hexagonal YGaO3 (P6_3cm)
functional: r2SCAN meta-GGA
net magnetic moment: 0.0 μB per atom

triclinic GaAl4Cr2V5O18 (P-1)
functional: r2SCANh
net magnetic moment: 0.0 μB per atom

rhombohedral CoGa3(BO3)4 (R32)
functional: r2SCAN meta-GGA
net magnetic moment: 0.0 μB per atom

orthorhombic SrGdScZrS6 (Pmc2_1)
functional: r2SCAN meta-GGA
net magnetic moment: 0.0 μB per atom